Computed values

Re in P63/mmc, V migration by the vacancy mechanism, on Re's site, paired with a vacancy of Re / PBEsol on r²SCAN geometries (remark: the same calculation in r2SCAN missed its lab check on differences between solutes) / activation energy of diffusion with equilibrium vacancies: 4.93 eV / Q at fixed vacancy concentration: 1.44 eV
cubic zirconium monocarbide in Fm-3m, Cr diffusing by the vacancy mechanism, on Zr's site, paired with a vacancy of Zr, rich limits set by the pure elements or spontaneous vacancies, ignoring other compounds / optB86b-vdW on r²SCAN geometries (remark: the same calculation in r2SCAN missed its lab check; a lower path may be missing; diffusion in real samples may be far faster) / diffusion activation energy at the equilibrium vacancy concentration under Zr-rich conditions: 11.30 eV / diffusion activation energy at the equilibrium vacancy concentration under C-rich conditions: 10.11 eV
W2C in P-31m, Li migration by the vacancy mechanism, on W's site, paired with a vacancy of W, rich limits set by the pure elements or spontaneous vacancies, ignoring other compounds / optB86b-vdW on r²SCAN geometries (remark: the same calculation in r2SCAN missed its lab check; diffusion in real samples may be far faster) / diffusion activation energy at the equilibrium vacancy concentration under W-rich conditions: 4.61 eV / diffusion activation energy at the equilibrium vacancy concentration under C-rich conditions: 4.53 eV
RhAl in Pm-3m, Si migration by the vacancy mechanism, starting from Si on Rh's site and a vacancy of Rh, whose lowest pair has Si moved to Al's site, rich limits set by the pure elements or spontaneous vacancies, ignoring other compounds / optB86b-vdW on r²SCAN geometries (remark: the same calculation in r2SCAN missed its lab check; an upper bound; diffusion in real samples may be far faster) / diffusion activation energy at the equilibrium vacancy concentration under Rh-rich conditions: 4.45 eV / diffusion activation energy at the equilibrium vacancy concentration under Al-rich conditions: 2.72 eV
hexagonal niobium mononitride in P-6m2, Rh diffusing by the vacancy mechanism, on Nb's site, paired with a vacancy of Nb, rich limits set by the pure elements or spontaneous vacancies, ignoring other compounds / RPBE on r²SCAN geometries (remark: the same calculation in r2SCAN missed its lab check; diffusion in real samples may be far faster) / diffusion activation energy at the equilibrium vacancy concentration under Nb-rich conditions: 5.00 eV / diffusion activation energy at the equilibrium vacancy concentration under N-rich conditions: 3.09 eV
orthorhombic titanium monosilicide in Pnma, W diffusing by the vacancy mechanism, on Ti's site, paired with a vacancy of Ti, axes b < c < a, rich limits set by the pure elements or spontaneous vacancies, ignoring other compounds / optB86b-vdW on r²SCAN geometries (remark: the same calculation in r2SCAN missed its lab check; diffusion in real samples may be far faster) / diffusion activation energy at the equilibrium vacancy concentration under Ti-rich conditions: 6.91 eV / diffusion activation energy at the equilibrium vacancy concentration under Si-rich conditions: 5.37 eV
trigonal Ni-Al compound Ni2Al3 in P-3m1, Cd diffusing by the vacancy mechanism, on Al's site, paired with a vacancy of Al, rich limits set by the pure elements or spontaneous vacancies, ignoring other compounds / RPBE on r²SCAN geometries (remark: the same calculation in r2SCAN missed its lab check; an upper bound; diffusion in real samples may be far faster) / diffusion activation energy at the equilibrium vacancy concentration under Ni-rich conditions: 2.43 eV / diffusion activation energy at the equilibrium vacancy concentration under Al-rich conditions: 3.42 eV
cubic cobalt disilicide in Fm-3m, K diffusing by the vacancy mechanism, on Si's site, paired with a vacancy of Si, rich limits set by the pure elements or spontaneous vacancies, ignoring other compounds / r²SCAN (remark: this method missed its lab check; an upper bound; diffusion in real samples may be far faster) / diffusion activation energy at the equilibrium vacancy concentration under Co-rich conditions: 1.25 eV / diffusion activation energy at the equilibrium vacancy concentration under Si-rich conditions: 1.86 eV
hexagonal tantalum mononitride in P-6m2, Y diffusing by the vacancy mechanism, on Ta's site, paired with a vacancy of Ta, rich limits set by the pure elements or spontaneous vacancies, ignoring other compounds / r²SCAN (remark: this method missed its lab check; diffusion in real samples may be far faster) / diffusion activation energy at the equilibrium vacancy concentration under Ta-rich conditions: 6.61 eV / diffusion activation energy at the equilibrium vacancy concentration under N-rich conditions: 3.96 eV
cubic Ru-Ti compound RuTi in Pm-3m, Na diffusing by the vacancy mechanism, on Ru's site, paired with a vacancy of Ru, rich limits set by the pure elements or spontaneous vacancies, ignoring other compounds / optB86b-vdW on r²SCAN geometries (remark: the same calculation in r2SCAN missed its lab check; an upper bound; diffusion in real samples may be far faster) / diffusion activation energy at the equilibrium vacancy concentration under Ru-rich conditions: 6.51 eV / diffusion activation energy at the equilibrium vacancy concentration under Ti-rich conditions: 4.98 eV
cubic iridium in Fm-3m, Cd diffusing by the vacancy mechanism, on Ir's site, paired with a vacancy of Ir / RPBE on r²SCAN geometries (remark: the same calculation in r2SCAN missed its lab check on differences between solutes) / activation energy of diffusion with equilibrium vacancies: 3.62 eV / Q at fixed vacancy concentration: 2.13 eV
OsAl in Pm-3m, Sc migration by the vacancy mechanism, on Al's site, paired with a vacancy of Al, rich limits set by the pure elements or spontaneous vacancies, ignoring other compounds / RPBE on r²SCAN geometries (remark: the same calculation in r2SCAN missed its lab check; an upper bound; diffusion in real samples may be far faster) / diffusion activation energy at the equilibrium vacancy concentration under Os-rich conditions: 5.59 eV / diffusion activation energy at the equilibrium vacancy concentration under Al-rich conditions: 6.32 eV
cubic tungsten in Im-3m, Cd diffusing by the vacancy mechanism, on W's site, paired with a vacancy of W / optB86b-vdW on r²SCAN geometries (remark: the same calculation in r2SCAN missed its lab check on differences between solutes) / activation energy of diffusion with equilibrium vacancies: 4.56 eV / Q at fixed vacancy concentration: 1.29 eV
tetragonal Ru-Al compound Ru2Al3 in I4/mmm, Ni diffusing by the vacancy mechanism, on Ru's site, paired with a vacancy of Ru, rich limits set by the pure elements or spontaneous vacancies, ignoring other compounds / r²SCAN (remark: this method missed its lab check; an upper bound; diffusion in real samples may be far faster) / diffusion activation energy at the equilibrium vacancy concentration under Ru-rich conditions: 5.73 eV / diffusion activation energy at the equilibrium vacancy concentration under Al-rich conditions: 3.82 eV
hexagonal ruthenium metal in P6_3/mmc, Sb diffusing by the vacancy mechanism, on Ru's site, paired with a vacancy of Ru / optB86b-vdW on r²SCAN geometries (remark: the same calculation in r2SCAN missed its lab check on differences between solutes) / activation energy of diffusion with equilibrium vacancies: 4.73 eV / Q at fixed vacancy concentration: 1.80 eV
tetragonal copper dialuminide in I4/mcm, Nb diffusing by the vacancy mechanism, on Al's site, paired with a vacancy of Al, rich limits set by the pure elements or spontaneous vacancies, ignoring other compounds / r²SCAN (remark: this method missed its lab check; diffusion in real samples may be far faster) / diffusion activation energy at the equilibrium vacancy concentration under Cu-rich conditions: 1.89 eV / diffusion activation energy at the equilibrium vacancy concentration under Al-rich conditions: 2.13 eV
hexagonal tantalum aluminum carbide (Ta2AlC) in P6_3/mmc, Y diffusing by the vacancy mechanism, starting from Y on Al's site and a vacancy of Al, whose lowest pair has Y moved to Ta's site / RPBE on r²SCAN geometries (remark: the same calculation in r2SCAN missed its lab check; an upper bound; diffusion in real samples may be far faster) / Ea for diffusion, equilibrium cv, vs. bulk Al: 3.46 eV